Computed values

The reaction Ru(EtCp)2 → C14H17Ru* + H* (by C-H scission, on the surface's metal atoms; Ru(EtCp)2 = bis(ethylcyclopentadienyl)ruthenium) at a full inhibitor layer of butanethiol (bound by BuSH → C4H9S* + ½ H2; 5.7 per nm²), less one molecule per cell, on Ru(0001), with a quarter layer of O in hcp hollows (2×2) (1.76 nm² cell, gas at 10 Pa) was studied in transition-state theory on rev-vdW-DF2//r²SCAN+rVV10 (remark: not checked against measurements; an unconfirmed saddle; assumes that the H is carried off; the reference layer relaxed to a lower form; with estimated vibrations), where its log10 of the net rate per site in s⁻¹, ignoring competing reactions (150 °C) equals -15.7, its log10 of the net rate per site in s⁻¹, ignoring competing reactions (250 °C) equals -12.8 and its log10 of the net rate per site in s⁻¹, ignoring competing reactions (350 °C) equals -10.8.
Within transition-state theory on r²SCAN+rVV10, the reaction [C8H17O3P]H* + Ru(EtCp)2 → [C8H17O3P]Ru(EtCp)* + EtCpH (Ru(EtCp)2 = bis(ethylcyclopentadienyl)ruthenium) at a full inhibitor layer of octylphosphonic acid (bound by OctPO3H2 → PC8H18O3* + ½ H2; 5.0 per nm²), less one molecule per cell, on pristine TiN(100) (at a gas pressure of 10 Pa, in a 1.78 nm² simulation cell) (remark: not checked against measurements; a lower path may exist; from a constrained structure, not a true saddle; its electronic state is in doubt; with estimated vibrations) is found to have a log10 of the prefactor of the reaction from the adsorbed state in s⁻¹ (250 °C) of 13.5 and a log10 of the rate constant of the reaction from the adsorbed state in s⁻¹ (250 °C) of -58.8.
Within transition-state theory on r²SCAN+rVV10, the reaction C8H17S* + H2 → OctSH + H* at a full inhibitor layer of 1-octanethiol (bound by OctSH → C8H17S* + ½ H2; 6.1 per nm²) on bare Cu(111) surface (at a gas pressure of 10 Pa, in a 1.48 nm² simulation cell) (remark: this method missed its lab check on layers' densities and losses; a higher saddle may lie on the way) is found to have a log10 of the reverse rate constant in s⁻¹ (250 °C) of 10.2 and a log10 of the reaction probability per collision (250 °C) of -18.1.
Tetrakis(dimethylamido)hafnium adsorbed on a full inhibitor layer of butanethiol (bound by BuSH → C4H9S* + ½ H2; 6.1 per nm²) on bare W(110) surface (1.48 nm² supercell) was studied in r²SCAN+rVV10 (remark: not checked against measurements), where its molecular adsorption energy (negative if bound) equals -0.49 eV.
The reaction Hf(NMe2)4 → HfC8H24N4(H)* (in which the surface's O-H bond parts, with what it took from the surface in brackets; Hf(NMe2)4 = tetrakis(dimethylamido)hafnium) at a full inhibitor layer of (3-aminopropyl)triethoxysilane (bound by APTES + H* → SiC7H18NO2* + C2H6O; 1.7 per nm²), less one molecule per cell, on amorphous HfO₂ with 6.7×10¹⁴ OH/cm² (at a gas pressure of 10 Pa, in a 1.19 nm² simulation cell) was studied in transition-state theory on HSE06-D3(BJ)//r²SCAN+rVV10 (remark: not checked against measurements; from a constrained structure, not a true saddle; one patch of a glass that a learned potential made; the reference layer relaxed to a lower form; with estimated vibrations), where its log10 of the rate constant of the reaction from the adsorbed state in s⁻¹ (250 °C) equals 9.1.
Tetrakis(dimethylamido)hafnium adsorbed on a full inhibitor layer of butanethiol (bound by BuSH + NH2* → C4H9S* + NH3; 3.4 per nm²), less one molecule per cell, on (NH₂ + H)/Si(100)-(2×1) (1 NH₂ and 1 H per dimer, all NH₂ on the same side of the row) (1.18 nm² supercell) was studied in HSE06-D3(BJ)//r²SCAN+rVV10 (remark: not checked against measurements), where its molecular adsorption energy (negative if bound) equals -0.87 eV.
Within rev-vdW-DF2//r²SCAN+rVV10, (cyclopentadienyl)tris(dimethylamido)hafnium adsorbed on 4H-SiC(0001), with one OH on each top Si atom (0.98 nm² cell) (remark: not checked against measurements; on the hexagonally stacked one of this polytype's two terraces) is found to have a molecular adsorption energy (negative if bound) of -0.64 eV.
The reaction Mo(PhEt)2 → C16H19Mo* + H* (by C-H scission, on the surface's metal atoms; Mo(PhEt)2 = bis(ethylbenzene)molybdenum) on uncovered cubic TaN(100) in a distorted form (1.54 nm² supercell) was studied in optB88-vdW//r²SCAN+rVV10 (remark: r2SCAN+rVV10 missed its lab check on barriers; a higher saddle may lie on the way; a structure isn't fully relaxed; its electronic state is in doubt; the adsorbed molecule has a nearly broken bond; the ideal slab's distortion is peculiar to this cell), where its activation barrier (from the adsorbed state) equals 0.57 eV.
Within RPBE//r²SCAN+rVV10, the reaction C2H5O* + H2O → EtOH + OH* at a full inhibitor layer of ethanol (bound by EtOH → C2H5O* + ½ H2; 5.4 per nm²) on bare Co(0001) surface (1.47 nm² supercell) (remark: r2SCAN+rVV10 missed its lab check on layers' densities and losses; the top comes before the co-reactant splits) is found to have a transition-state energy (relative to the separated reactants) of 0.85 eV.
Within transition-state theory on r²SCAN+rVV10, N2H4 adsorbed on a full inhibitor layer of acetic acid (bound by AcOH + OH* → C2H3O2* + H2O; 0.7 per nm²) on SiOCH model surface of methylated a-SiO₂ (2.8 Si-CH₃/nm², 1.4 OH/nm²) (1.45 nm² supercell) (remark: this method missed its lab check on layers' densities and losses; one patch of a glass that a learned potential made; the slab may have a lower form) is found to have a log10 of the rate constant of molecular desorption in s⁻¹ (150 °C) of 12.0.
Within ωB97M-V//r²SCAN+rVV10, the reaction [C9H21NO3Si]H* + Hf(NMe2)4 → [C9H21NO3Si]Hf(NMe2)3* + HNMe2 (Hf(NMe2)4 = tetrakis(dimethylamido)hafnium) at a full inhibitor layer of (3-aminopropyl)triethoxysilane (bound by APTES → SiC9H22NO3* + H*; 1.7 per nm²), less one molecule per cell, on amorphous Si₃N₄ with 4.3 NH₂ and 4.3 NH per 100 Å² of surface (1.16 nm² supercell) (remark: not checked against measurements; its edge-sharing tetrahedra may be unusually reactive; one patch of a glass that a learned potential made; the slab has a lower form) is found to have a transition-state energy (relative to the separated reactants) of 0.48 eV, an activation barrier (from the adsorbed state) of 1.80 eV, a reaction energy (from the separated reactants to the adsorbed products) of -0.31 eV and a reaction energy (from the separated reactants to the separated products) of -0.44 eV.
The reaction C6H6N* + H* → aniline at a full inhibitor layer of aniline (bound by aniline + OH* → C6H6N* + H2O; 3.3 per nm²) on hydroxylated hexagonal La₂O₃(0001) slab with a surface OH concentration of 10.0 nm⁻² (1.20 nm² supercell) was studied in r²SCAN+rVV10 (remark: the slab has a lower form; the surface has many forms, and lower ones may exist), where its H-N distance at the transition state (a bond that the reaction forms) equals 1.23 Å, its O-H distance at the transition state (a bond that the reaction breaks) equals 1.29 Å, its N-La distance at the transition state (a bond that the reaction breaks, shorter of two) equals 2.94 Å, its N-La distance at the transition state (a bond that the reaction breaks, longer of two) equals 3.04 Å, its C-La distance at the transition state (a bond that the reaction breaks) equals 3.23 Å and its lower bound on the transition state's imaginary frequency equals 854 cm-1.
Within r²SCAN+rVV10, diethylzinc adsorbed on a full inhibitor layer of (dimethylamino)trimethylsilane (bound by SiMe3(NMe2) + H* → SiC3H9* + C2H7N; 2.7 per nm²) on amorphous Al2O3 with 7.2 OH per nm² (1.11 nm² cell) (remark: one patch of a glass that a learned potential made; the slab has a lower form) is found to have a shortest distance from the molecule's Zn to an inhibitor's H of 2.69 Å, a height of the precursor's Zn above the undisturbed layer's top heavy atom of -0.3 Å and a net Bader charge of the adsorbed molecule of 0.01 e.
Within transition-state theory on optB88-vdW//r²SCAN+rVV10, the reaction aniline → NHPh* + H* (by N-H scission) on bare CoSi2(111), ending in a Si-Co-Si trilayer (1.10 nm² cell, gas at 10 Pa) (remark: r2SCAN+rVV10 missed its lab check on sticking probabilities; assumes that the H is carried off; with estimated vibrations) is found to have a log10 of the net rate per site in s⁻¹, ignoring competing reactions (150 °C) of 2.1, a log10 of the net rate per site in s⁻¹, ignoring competing reactions (250 °C) of 1.6, a log10 of the net rate per site in s⁻¹, ignoring competing reactions (350 °C) of 1.3 and a log10 of the net rate per site in s⁻¹, ignoring competing reactions (450 °C) of 1.1.
Within transition-state theory on r²SCAN+rVV10, the reaction Ge-H* + HfCl4 → Ge-HfCl3* + HCl on Ge(100)-2×1:H, with a single H on every dimer atom (at a gas pressure of 10 Pa, in a 1.28 nm² simulation cell) (remark: this method missed its lab check on sticking probabilities; with estimated vibrations) is found to have a log10 of the prefactor of the reaction from the adsorbed state in s⁻¹ (250 °C) of 13.0 and a log10 of the rate constant of the reaction from the adsorbed state in s⁻¹ (250 °C) of -0.9.
Within rev-vdW-DF2//r²SCAN+rVV10, the reaction O-H* + Hf(NMe2)4 → O-Hf(NMe2)3* + HNMe2 (Hf(NMe2)4 = tetrakis(dimethylamido)hafnium) at a full inhibitor layer of acetylacetone (enol) (bound by Hacac + OH* → C5H7O2* + H2O; 2.5 per nm²), less one molecule per cell, on disordered RuO2 layer on Ru(0001), with 3.8 OH per nm² (a model of ruthenium's native oxide) (1.57 nm² cell) (remark: not checked against measurements; its electronic state is in doubt; one patch of a glass that a learned potential made; other bonds change too) is found to have a reaction energy (from the separated reactants to the adsorbed products) of -2.27 eV and a reaction energy (from the separated reactants to the separated products) of -2.83 eV.